- non-crystalline La0.42Ta0.31Ge0.27O1.94: r²SCAN+rVV10 (remark: a learned potential made the glass) harmonic heat capacity (500 K) 0.397 J/(g K), harmonic heat capacity (600 K) 0.410 J/(g K)